Crystal, Space group, System, Method, Result
YScAu2Ga2, P-3m1, -, DFT (PBEsol), single-crystal elastic constant C33 137.1 GPa; single-crystal elastic constant C44 47.03 GPa; unscreened plasma energy averaged over polarisation directions 4.348 eV; in-plane Drude plasma frequency 4.265 eV; Drude ħω_p (c-axis component) 4.509 eV; orientation-averaged ρλ product 16.65 10⁻¹⁶ Ω m²
Ca5Te3SSe, Cm, -, SevenNet-0 (machine-learned potential), cell volume per atom 29.7 Å3/atom
Sn2GeSiO8, Imm2, -, DFT (PBEsol), conduction-band effective mass 0.24 m_0
InCu4Sn, F-43m, -, vdW-DF-cx, "near-Fermi-level density of states (DOS, window half-width ≈ 0.2 eV) 0.234 states/eV per atom"
Y2CBr2, R-3m, strained +3.6% in shear between [11-20] and [0001], HSE06+D3, frequency of the lowest Γ-point optical mode (negative values denote imaginary frequencies) 77.01 cm^-1
Mo3S2Se4, P-3m1, -, r2SCAN+rVV10, D_calc 6.263 g cm⁻³; average nearest-neighbour interatomic distance 2.503 angstrom; lattice parameter a 3.276 angstrom; lattice parameter c 19.05 angstrom; average distance from the Mo site to its 6 nearest neighbors 2.503 angstrom
Li2CdSiSe4, I-4, -2.4% uniaxial deformation along [100], PET-OMat-S (machine-learned potential), frequency of the lowest Γ-point optical mode (negative values denote imaginary frequencies) 57.21 cm^-1
KB3S5, P1, -1.2% uniaxial deformation along [010], HSE06 hybrid DFT, theoretical minimum vertical band gap 3.588 eV; strain energy per atom 1.360 meV per atom; longitudinal stress in uniaxial tension (+) or compression (−) -1.626 GPa